Simulation summary

- CsHgFe2Cl8 [C2]: r2SCAN Curie point 48 K, TMF 78 K, Weiss constant θ 78 K, magnon energy bandwidth 16 meV, magnon stiffness 29 meV Å², exchange stiffness 0.30 pJ/m
- BiInS₂ [P2₁/m, no. 11]: r2SCAN+rVV10 magnitude of the In quadrupole coupling constant 131 MHz, highest NQR transition frequency for In 21.1 MHz
- AuIn₅Te₈ [P4̄2m, no. 111], recoil-free γ-ray resonance absorption by gold-197: r2SCAN+rVV10 ΔEQ(Au) 0.09 mm/s, EFG Vzz (Au) 0.89 ×10²¹ V/m², electric field gradient asymmetry η at the gold nucleus 0.00
- BaAlNbO₅ [C2/c, no. 15], substitutional La impurity at the Ba site (La_{Ba}), in the growth regime where the defect forms most readily: r2SCAN with HSE06 band edges (remark: further charges may be stable) ΔHf (EF = E_VBM + Eg/2) -1.53 eV
- CsCdVCl₆ [C2, no. 5]: r2SCAN + spin-orbit coupling MAE/V 0.0022 MJ/m³, magnetocrystalline anisotropy (MCA) 0.0038 meV per magnetic atom
- AgScSe₂ [P3̄m1, no. 164], Se interstitial (Seᵢ): HSE06 transition level ε(0/-2) measured from the VBM 1.24 eV, transition level ε(0/-2) measured down from the CBM 0.28 eV
- Y₃ScSb₂ [Immm, no. 71]: r2SCAN Weiss constant θ 449 K
- AgAu₂GaTe₄ [I4̄2m, no. 121]: r2SCAN+rVV10 EFG Vzz (Au) -2.01 ×10²¹ V/m², electric field gradient asymmetry η at the gold nucleus 0.00, magnitude of the Au quadrupole coupling constant 26.5 MHz, highest NQR transition frequency for Au 13.3 MHz
- Li₃NpCl₈ [R3̄m, no. 166]: r2SCAN+rVV10 calculated minimum vertical gap between the valence and conduction bands 0.77 eV
- K₃Ag₃As₂ [R3̄m, no. 166]: r2SCAN + spin-orbit coupling intrinsic c-axis conductivity per unit relaxation time (σc/τ) at T = 600 K 6.3e-06 ×10¹⁸ per Ω m s
- ZrIrP [Pnma]: r2SCAN EFG Vzz (Ir) 3.63 ×10²¹ V/m², electric field gradient asymmetry η at the iridium nucleus 0.08
- Ag2BeGeSe4 [I-4], Ho on Ag's site, site 2c at 0 0.5 0.25: HSE06 (remark: further charges may be stable; 4f levels left out) transition level ε(+2/+1) measured from the VBM 1.11 eV, transition level ε(+2/+1) measured down from the CBM 0.58 eV, transition level ε(+1/0) measured from the VBM 1.19 eV, donor ionization energy (+1/0) 0.50 eV
- I41md NbAs(001) on F-43m BAs(110): r2SCAN+rVV10 (remark: this method failed a lab check: work of separation) work of separation 1.40 J m-2
- Ba₅In₄Te₄S₇ [Imm2, no. 44]: r2SCAN + spin-orbit coupling Seebeck coefficient along b at zero doping and T = 900 K -948 μV K⁻¹, intrinsic Seebeck coefficient along the c axis at 900 K 177 μV K⁻¹
- CuGaSe2 [P3m1]: r2SCAN root mean square atomic displacement (Cu, ∥ c, 298 K) 0.139 Å, root-mean-square displacement of copper perpendicular to the c axis at 298 K 0.135 Å, root mean square atomic displacement (Ga, ∥ c, 298 K) 0.100 Å, root-mean-square displacement of gallium perpendicular to the c axis at 298 K 0.107 Å, root mean square atomic displacement (Se, ∥ c, 298 K) 0.097 Å, root-mean-square displacement of selenium perpendicular to the c axis at 298 K 0.108 Å
- Au₂RhIn [P4/mmm, no. 123]: r2SCAN EFG Vzz (Au) 14.8 ×10²¹ V/m², electric field gradient asymmetry η at the gold nucleus 0.92, magnitude of the Au quadrupole coupling constant 196 MHz, highest NQR transition frequency for Au 111 MHz
- KAuPaTe4 [P21/m]: r2SCAN+rVV10 EFG Vzz (Au) -18.5 ×10²¹ V/m², electric field gradient asymmetry η at the gold nucleus 0.87
- Bi₆HfO₈(PO₄)₂ [C2, no. 5], substitutional Al impurity at the Hf site (Al_{Hf}), in the growth regime where the defect forms most readily: r2SCAN with HSE06 band edges ΔHf (EF = E_VBM + Eg/2) -0.23 eV
- β-Ga2O3 [C2/m], Sn on Ga's site next to a vacancy of O: r2SCAN (remark: at or just beyond a band edge in HSE06) transition level ε(+1/-1) measured from the VBM 3.38 eV
- C₈H₆AgNO₂ [P2₁/c, no. 14]: r2SCAN+rVV10 shifted to the HSE06 gap E_onset (direct absorption, α = 10/μm) 4.25 eV
- Bi(0001) on Pd2Si(0001) (Fe2P structure): r2SCAN+rVV10 effective work of adhesion min(W_sep, 2γ_metal) 0.48 J m-2
- V₂CrRh [P4/mmm, no. 123]: r2SCAN + spin-orbit coupling orbital moment μL of Cr for spins parallel to the c axis -0.003 μB
- Mn2Co4Ga2C [I4/mmm]: r2SCAN + spin-orbit coupling orbital moment μL of Mn for spins parallel to the c axis 0.018 μB, orbital moment of Mn for a-axis magnetisation 0.015 μB
- KLi6BiO6 [R-3m], holes: HSE06 + spin-orbit coupling maximum PF/τ at 300 K 38 ×10¹⁰ W/(m K² s), maximum PF/τ at 600 K 65 ×10¹⁰ W/(m K² s), maximum PF/τ at 900 K 77 ×10¹⁰ W/(m K² s)
- BaInGeF [P4/nmm, no. 129], electrons in the conduction band: HSE06 + spin-orbit coupling thermopower at 600 K for a doping level of 1e+20 cm⁻³ 2 μV K⁻¹, thermopower at 600 K for a doping level of 1e+21 cm⁻³ 2 μV K⁻¹
- CoPt₃–4H-SiC(0001̄) interface: r2SCAN energy per unit interface area -0.58 J m-2
- Nb₂AuC [R3̄m, no. 166]: r2SCAN EFG Vzz (Au) -30.0 ×10²¹ V/m², electric field gradient asymmetry η at the gold nucleus 0.00
- CsAuBr₄ [P2₁/c, no. 14]: r2SCAN+rVV10 magnitude of the Au quadrupole coupling constant 62.2 MHz, highest NQR transition frequency for Au 32.5 MHz
- AuRhTe₂ [R3̄m, no. 166], recoil-free γ-ray resonance absorption by gold-197: r2SCAN+rVV10 ΔEQ(Au) -4.51 mm/s, EFG Vzz (Au) -42.5 ×10²¹ V/m², electric field gradient asymmetry η at the gold nucleus 0.00
- F-43m NiMnSb(100) on Fm-3m SrPo(100): r2SCAN+rVV10 with HSE06 band edges (remark: this method failed a lab check: a barrier's change between two metals on one substrate) Schottky barrier Φp 0.67 eV
- CoPd₄Pt₃ [C2/m, no. 12]: r2SCAN EFG Vzz (Co) 4.55 ×10²¹ V/m², electric field gradient asymmetry η at the cobalt nucleus 0.60
- BaOs2O8 [C2/m], 189Os Mössbauer spectrum: r2SCAN+rVV10 Os quadrupole interaction eQV_zz -7.70 mm/s, EFG Vzz (Os) -10.8 ×10²¹ V/m², electric field gradient asymmetry η at the osmium nucleus 0.79